Within HSE06, double perovskite Ba2MoO6Zn is found to have a theoretical minimum direct energy gap of 3.68 eV and a theoretical Eg^SOC of 3.60 eV. PSScSe3 [P-1, No. 2] was studied in HSE06, where its theoretical minimum direct energy gap equals 2.09 eV and its theoretical Eg^SOC equals 2.04 eV. C2CaO6Sr [Pmc2_1, No. 26] was studied in HSE06, where its theoretical minimum direct energy gap equals 6.85 eV and its theoretical Eg^SOC equals 6.78 eV. Within HSE06, IrMnO4 [P2_1/c, No. 14] is found to have a theoretical minimum direct energy gap of 1.24 eV. Within HSE06, TlBaVO4 [Pnma] is found to have a theoretical minimum direct energy gap of 4.90 eV, a theoretical Eg^SOC of 4.54 eV and a theoretical Eg^dir (with SOC) of 4.76 eV. CaGa2Te4 [Cccm, No. 66] was studied in HSE06, where its theoretical minimum direct energy gap equals 1.18 eV, its theoretical Eg^SOC equals 0.79 eV and its theoretical Eg^dir (with SOC) equals 1.12 eV. Within HSE06, FeGa2O8Te [Cmmm, No. 65] is found to have a theoretical minimum direct energy gap of 0.75 eV. AgK3Np2O9 [P-3m1, No. 164] was studied in HSE06, where its theoretical minimum direct energy gap equals 1.96 eV, its theoretical Eg^SOC equals 1.55 eV and its theoretical Eg^dir (with SOC) equals 1.55 eV. K3PmBi2Se6 [C2/m] was studied in HSE06 (remark: 4f levels left out), where its theoretical minimum direct energy gap equals 2.66 eV. Hg3(AsO4)2 [P21/c] was studied in HSE06, where its theoretical minimum direct energy gap equals 2.77 eV, its theoretical Eg^SOC equals 2.60 eV and its theoretical Eg^dir (with SOC) equals 2.73 eV. Within HSE06, C2H5ClN4 [P2_1/c, No. 14] is found to have a theoretical minimum direct energy gap of 5.58 eV and a theoretical Eg^SOC of 5.57 eV. O6Os2Zn [P4_2/mnm, No. 136] was studied in r2SCAN, where its theoretical minimum direct energy gap equals 0.35 eV and its theoretical Eg^SOC equals 0.20 eV. Within r²SCAN+rVV10, F2O2W [Pmc2_1, No. 26] is found to have a theoretical minimum direct energy gap of 3.74 eV and a theoretical Eg^SOC of 2.81 eV. Within HSE06, Br6PbPrRb [P-31c, No. 163] (remark: 4f levels left out) is found to have a theoretical minimum direct energy gap of 4.94 eV. Ba2RbS5U [Immm, No. 71] was studied in HSE06, where its theoretical minimum direct energy gap equals 2.21 eV. Within HSE06, ordered Rb0.4K0.6Br [C2/m, No. 12] is found to have a theoretical minimum direct energy gap of 5.24 eV, a theoretical Eg^SOC of 5.12 eV and a theoretical Eg^dir (with SOC) of 5.12 eV.